Simulation summary

| compound | symmetry | system | measured | method | remark | electron affinity [eV] |
|---|---|---|---|---|---|---|
| Ba3CaRuO6 | R-3c | (01-12) surface, ending in O over BaCa, from the bulk band edges | - | DFT (r2SCAN) | - | 2.2 |
| NiAu₂F₈ | No. 14 | (011) facet, top layer F, then F, Au, F and F, from the bulk band edges | - | hybrid DFT (HSE06) | - | 6.7 |
| Bi₄SeS₅ | No. 12 | (001) facet, top layer a half-occupied layer of S, then S and Bi, from the bulk band edges | - | r2SCAN+rVV10 | - | 5.2 |
| Cs4MnAs2S8 | P-1 | (-111) surface, ending in S over 2 Cs, from the bulk band edges | - | hybrid DFT (HSE06) | - | 2.1 |
| orthorhombic LaScO₃ | No. 62 | (010) facet, top layer a half-occupied layer of LaO, then O, from the bulk band edges | - | hybrid DFT (HSE06) | - | -0.6 |
| 6H-ZnS | - | (101̄0) facet, top layer ZnS, then ZnS, from the bulk band edges | ZnS (cubic, F-43m): electron affinity = 3.9 eV (298 K) | hybrid DFT (HSE06) | - | 3.7 |
| MgCd4O5 | I-4 | (210) surface, ending in O over MgCd4O3, from the bulk band edges | - | hybrid DFT (HSE06) | - | 5.0 |
| Ba₃YRu₂O₉ | No. 194 | (101̄0) facet, top layer a half-occupied layer of Ba₂Y₂, then O, from the bulk band edges | - | hybrid DFT (HSE06) | - | 1.1 |
| kesterite Ag₂ZnGeS₄ | - | (110) facet, top layer a half-occupied layer of AgZn, then S, from the bulk band edges | - | hybrid DFT (HSE06) | - | 4.2 |
| FeCrF₅ | No. 2 | (11̄3) facet, top layer F, then FeCrF₃, from the bulk band edges | - | r2SCAN+U | - | 3.9 |
| AgNO₃ | No. 161 | (112̄0) facet, top layer O, then O and O, from the bulk band edges | - | hybrid DFT (HSE06) | - | 4.2 |
| Ga₂Te₅ | No. 87 | (101) facet, top layer Te, then Ga, from the bulk band edges | - | r2SCAN+rVV10 | - | 4.2 |
| Na2Cu2Si4O11 | P-1 | (001) surface, ending in O over Cu, from the bulk band edges | - | hybrid DFT (HSE06) | - | 3.1 |
| ScAlCO | No. 166 | (0001) facet, top layer a half-occupied layer of Sc, then O, from the bulk band edges | - | hybrid DFT (HSE06) | - | 1.6 |
| Sn₄(C₂O₄)(PO₄)₂ | No. 14 | (011) facet, top layer O, then SnO, P and SnO, from the bulk band edges | - | DFT (r2SCAN) | - | 4.2 |
| Cs2H2SiP4O14 | P-1 | (10-1) surface, ending in H (out of HP) over O, Cs, O, P (out of HP) and O, from the bulk band edges | - | DFT (r2SCAN) | - | 0.5 |
| Bi₂CoO₃(SO₄) | No. 57 | (100) facet, top layer a half-occupied layer of O, then S, a half-occupied layer of O and 2 O, from the bulk band edges | - | hybrid DFT (HSE06) | - | 4.0 |
| In₂TeSe₄ | No. 87 | (101) facet, top layer Se, then In, from the bulk band edges | - | hybrid DFT (HSE06) | - | 4.1 |
| monoclinic SrCrO₄ | - | (010) facet, top layer a half-occupied layer of O, then O, SrCrO, O, O, SrCrO, O, 2 O and O, from the bulk band edges | - | hybrid DFT (HSE06) | - | 4.0 |
| LiSCN | No. 62 | (111) facet, top layer a half-occupied layer of N, then C, from the bulk band edges | - | DFT (r2SCAN) | - | 2.2 |
| βII-Li₂FeSiO₄ | - | (120) facet, top layer Li, then FeO, a half-occupied layer of O and LiO, from the bulk band edges | - | r2SCAN+U | - | 1.3 |
| Ho(TeO₃)Cl | No. 62 | (001) facet, top layer Cl, then O, from the bulk band edges | - | hybrid DFT (HSE06) | 4f levels left out | 2.4 |
| Cr₂Te₄O₁₁ | No. 14 | (100) facet, top layer O, then Te, O and O, from the bulk band edges | - | r2SCAN+U | - | 4.0 |
| Mg₃ZnO₄ | No. 65 | (201) facet, top layer Mg₃ZnO₄, then Mg₃ZnO₄, from the bulk band edges | - | hybrid DFT (HSE06) | - | 0.8 |